Computed values

Q: What does MS1 give for CuSnZn2O4 in Pmm2?
A: The magnetic moment is 0.12 μ_B/atom.